Calculated properties

Calculations on a neutral vacancy on the Ir sublattice (VIr) in TiIrAl3 (Pm-3m) (30-atom simulation cell, with respect to the elemental phases) with PET-OMat-S (machine-learned potential) yield an energy of formation of 3.73 eV.

With r²SCAN, we obtain for neutral Li at an interstitial site (Li_i) in Sr2CdTeO6 (C2/m) (30-atom simulation cell, with respect to the elemental phases) an energy of formation of 0.78 eV.

With r²SCAN, we obtain for the (100) surface of NiAuSn2 (Pmmn) (7.7 Å film) a theoretical energy gap of 0.00 eV.

Calculations on a Zn dopant on a Li site (ZnLi) in K2LiSb (Cmcm) (1-in-8 replacement) with HSE06 (remark: doubtful: the moment doesn't fit the electron count, so bands are partly filled on this k-mesh) yield a theoretical maximum gap around the Fermi energy of 1.210 eV, a theoretical ε(lowest unoccupied) − ε(highest occupied) of 0.000 eV, a total magnetization of the cell of 0.500 Bohr magnetons and a max. atomic spin moment ms of 0.043 Bohr magnetons.

Calculations on the Cd4ZnS3Se2(010) surface (Cm) (film 8.2 angstroms in thickness) with r²SCAN yield an electron affinity χ of 4.07 eV.

With PET-OMat-S (machine-learned potential), we obtain for the Li3CeSb2(10-10) surface (P-3m1) (film 7.9 angstroms in thickness) a surface energy σ of 0.83 J/m^2.

Calculations on a neutral As-on-Al antisite in InAlAsSb (Pmn21) (32-atom cell) with r²SCAN yield a theoretical maximum gap around the Fermi energy of 0.269 eV and a theoretical ε(lowest unoccupied) − ε(highest occupied) of 0.269 eV.

Calculations on a (101)-oriented film of Ti2Pd (about 12 Å thick, with bismuth in place of the outermost titanium) with optPBE-vdW yield an E_vac − EF of 4.50 eV.

Calculations on an O dopant on a N site (ON) (site 1 of 5) in TaW3MoN5 (P3m1) (1-in-20 replacement) with GGA-PBEsol yield a N(E) within ~0.4 eV of EF of 0.451 states/eV per atom.

Calculations on a neutral Y-on-Sc antisite (site 2 of 3) in YSc5S6 (C2/m) (36-atom cell, from the pure elements) with r²SCAN+rVV10 yield an energy of formation of -0.21 eV.

With MS-PBEl, we obtain for an As dopant on an O site (AsO) (site 1 of 4) in ordered Cd0.25Zn0.75O (P21) (1-in-16 replacement) a total magnetization of the cell of 1 Bohr magnetons and a max. atomic spin moment ms of 0.250 Bohr magnetons.

With LDA, we obtain for a (001)-oriented film of Mn4Al3 (≈10-Å-thick layer, film plane {100} in the underlying cubic frame) a N(E) within ~0.2 eV of EF of 1.008 states/eV per atom.